Simulation summary

Within PET-MAD-S 1.6 (machine-learned potential), defect chalcopyrite mercury indium selenide ((001) in-plane biaxial strain of +1.5%) is found to have a lowest optical phonon at the zone centre (negative if imaginary) of 40.32 cm⁻¹.
SnTiS₂Se₂ in P3m1 was studied in rVV10, where its lowest optical phonon at the zone centre (negative if imaginary) equals 25.02 cm⁻¹.
Within PBE, ScGaO₃ in Cm is found to have a lowest optical phonon at the zone centre (negative if imaginary) of 55.79 cm⁻¹.
Nb4AsP3 in C2 was studied in PET-MAD-S 1.6 (machine-learned potential), where its lowest optical phonon at the zone centre (negative if imaginary) equals 139.4 cm⁻¹.
diamond (carbon) (+2% equibiaxial strain in (001), other strain components zero) was studied in CHGNet 0.3.0 (machine-learned potential), where its lowest optical phonon at the zone centre (negative if imaginary) equals 982.3 cm⁻¹.
RbBF4 in Cmcm was studied in r2SCAN, where its lowest optical phonon at the zone centre (negative if imaginary) equals 11.25 cm⁻¹, its mean electronic relative permittivity equals 1.687 and its long-wavelength refractive index (mean over directions) equals 1.299. As measured, RbBF4 (Pnma) has a refractive index of 1.333 (at 589 nm).
In3Al3B2N8 in P3m1 was studied in MACE-MPA-0 (machine-learned potential), where its lowest optical phonon at the zone centre (negative if imaginary) equals -172.0 cm⁻¹.
Within SevenNet-l3i5 (machine-learned potential), Cu₂AgSn in Fm-3m is found to have a lowest optical phonon at the zone centre (negative if imaginary) of 85.93 cm⁻¹.
MoCr₃O₈ in P2/m was studied in PET-OMat-S (machine-learned potential), where its lowest optical phonon at the zone centre (negative if imaginary) equals 92.12 cm⁻¹.
wurtzite silicon carbide (-0.75% [11-20] uniaxial strain) was studied in PBEsol, where its lowest optical phonon at the zone centre (negative if imaginary) equals 252.5 cm⁻¹, its mean electronic relative permittivity equals 7.147 and its long-wavelength refractive index (mean over directions) equals 2.673. In the lab, unstrained SiC (2H, P63mc) shows an electronic permittivity of 6.84 (along c) and a refractive index of 2.6686 (at 500 nm).
MgSeO4 in Cmcm (on the lattice of MgSO4) was studied in PBEsol, where its lowest optical phonon at the zone centre (negative if imaginary) equals 122.2 cm⁻¹, its mean electronic relative permittivity equals 3.131 and its long-wavelength refractive index (mean over directions) equals 1.770.
Hg4SSe3 in P3m1 was studied in AM05, where its lowest optical phonon at the zone centre (negative if imaginary) equals 19.38 cm⁻¹.
Within PET-OMat-S (machine-learned potential), Ti₃Pd₃GeSi₂ in P-62m is found to have a lowest optical phonon at the zone centre (negative if imaginary) of 90.15 cm⁻¹.
Within MACE-MPA-0 (machine-learned potential), GaBAs₂ in R3m is found to have a lowest optical phonon at the zone centre (negative if imaginary) of 85.31 cm⁻¹.
cobalt fluoride (CoF₂) in P4₂/mnm ((001) in-plane biaxial strain of +1.6%) was studied in PBEsol, where its lowest optical phonon at the zone centre (negative if imaginary) equals 85.60 cm⁻¹.
Within MACE-MPA-0 (machine-learned potential), Cd₆S₂Se₃Te in P3m1 is found to have a lowest optical phonon at the zone centre (negative if imaginary) of 20.22 cm⁻¹.
ordered W₀.₂₅Mo₀.₇₅S₂ in P-6m2 was studied in PBE+D3(BJ), where its lowest optical phonon at the zone centre (negative if imaginary) equals 22.49 cm⁻¹, its mean electronic relative permittivity equals 12.48 and its long-wavelength refractive index (mean over directions) equals 3.533.
Within SevenNet-0 (machine-learned potential), BeMgO₂ in P3m1 is found to have a lowest optical phonon at the zone centre (negative if imaginary) of 210.2 cm⁻¹.
Within MACE-MPA-0 (machine-learned potential), Ta₂WSi₆ in C222 is found to have a lowest optical phonon at the zone centre (negative if imaginary) of 130.1 cm⁻¹.
MgCuMn₄O₈ in F-43m was studied in CHGNet 0.3.0 (machine-learned potential), where its lowest optical phonon at the zone centre (negative if imaginary) equals -513.0 cm⁻¹.
PdHg₂Zn in Pmm2 was studied in MACE-MPA-0 (machine-learned potential), where its lowest optical phonon at the zone centre (negative if imaginary) equals 36.33 cm⁻¹.
Within PBE, Li2CdPb in Fm-3m is found to have a lowest optical phonon at the zone centre (negative if imaginary) of 71.21 cm⁻¹.
ZrTiO4 in Cmmm (+1.5% uniaxial strain along [001], other dimensions held) was studied in PET-MAD-S 1.6+D3(BJ) (machine-learned potential), where its lowest optical phonon at the zone centre (negative if imaginary) equals -225.7 cm⁻¹.
Hg₂Zn₄Se₃Te₃ in P3m1 (applied [11-20]–[0001] shear of +4.5%) was studied in PBEsol, where its lowest optical phonon at the zone centre (negative if imaginary) equals 18.83 cm⁻¹.
SiGe in P21/m (-1% biaxial strain in the (001) plane) was studied in r2SCAN, where its lowest optical phonon at the zone centre (negative if imaginary) equals 88.36 cm⁻¹.
Li₃Al₂NiO₆ in C2/m was studied in PET-OMat-S (machine-learned potential), where its lowest optical phonon at the zone centre (negative if imaginary) equals 194.4 cm⁻¹.
TiAl₂ in Fm-3m was studied in PBE, where its lowest optical phonon at the zone centre (negative if imaginary) equals 228.9 cm⁻¹.
Within BLYP, MgO in P42/mnm (on the lattice of ZnO) is found to have a lowest optical phonon at the zone centre (negative if imaginary) of 119.9 cm⁻¹.
cupric oxide (CuO) in P4₂/mmc (+1.5% equibiaxial strain in (001), other strain components zero) was studied in PBE, where its lowest optical phonon at the zone centre (negative if imaginary) equals 174.4 cm⁻¹.
SnNbO3 in Pm-3m was studied in MACE-MPA-0 (machine-learned potential), where its lowest optical phonon at the zone centre (negative if imaginary) equals 60.05 cm⁻¹.
Within PBEsol, ZrSc₃N₄ in Pm-3m is found to have a lowest optical phonon at the zone centre (negative if imaginary) of 237.6 cm⁻¹.
Within r²SCAN+rVV10, ordered MoS₀.₂₅SeTe₀.₇₅ in P3m1 ((0001) in-plane biaxial strain of +3%) is found to have a lowest optical phonon at the zone centre (negative if imaginary) of 15.68 cm⁻¹.